Simulation summary

At the r2SCAN level, VMoN in P4/nmm (on the lattice of NbMoN) shows a DOS near E$_F$ (about ±0.2 eV) of 0.630 states/eV per atom. At the HSE06 level, TiNb$_2$Si$_2$C$_5$ in No. 160 (cell parameters taken from HfNb$_2$Si$_2$C$_5$) shows a DOS near E$_F$ (about ±0.2 eV) of 0.284 states/eV per atom. According to LDA, Ta$_2$V$_3$ in No. 69 has a DOS near E$_F$ (about ±0.2 eV) of 1.380 states/eV per atom. At the r2SCAN+SOC level, Lu$_2$AsBi in No. 166 (biaxially strained by +2.4% in the (0001) plane) shows a DOS near E$_F$ (about ±0.2 eV) of 0.140 states/eV per atom, a strain energy per atom of 11.55 meV atom⁻¹ and an average in-plane normal stress (+ tensile, − compressive) of 2.898 GPa. At the r2SCAN+SOC level, MgLaCu2 in Fm-3m (+1.2% biaxial strain in the (111) plane) shows a DOS near E$_F$ (about ±0.2 eV) of 0.745 states/eV per atom, an average Fermi velocity of 4.216 10⁵ m/s and an average in-plane normal stress (+ tensile, − compressive) of 0.345 GPa. According to PBEsol, RuAl3 in Cmcm has a DOS near E$_F$ (about ±0.2 eV) of 0.373 states/eV per atom. According to LDA, TiCoSb in No. 129 has a DOS near E$_F$ (about ±0.2 eV) of 0.542 states/eV per atom. At the BEEF-vdW level, Mg$_2$Cu$_6$B in No. 225 shows a DOS near E$_F$ (about ±0.2 eV) of 0.261 states/eV per atom. At the PBEsol level, InAlGe$_2$ in No. 123 shows a DOS near E$_F$ (about ±0.2 eV) of 0.411 states/eV per atom, an average Fermi velocity of 10.32 10⁵ m/s, an intraband plasma frequency ω$_p$ (isotropic average) of 9.253 eV, a basal-plane Drude plasma energy ħω_p of 10.20 eV, a c-axis Drude plasma frequency of 6.981 eV and a bulk resistivity × MFP, directional mean of 7.523 10⁻¹⁶ Ω m². According to HISS, In$_4$AlN$_2$Sb$_3$ in No. 160 has a DOS near E$_F$ (about ±0.2 eV) of 0.126 states/eV per atom. At the BEEF-vdW level, ZrRhAu$_2$ in No. 123 shows a DOS near E$_F$ (about ±0.2 eV) of 1.204 states/eV per atom and an average Fermi velocity of 2.040 10⁵ m/s. At the vdW-DF3-opt1 level, Si$_4$GeSn$_3$ in No. 25 (biaxially strained by -0.8% in the (010) plane) shows a DOS near E$_F$ (about ±0.2 eV) of 0.037 states/eV per atom.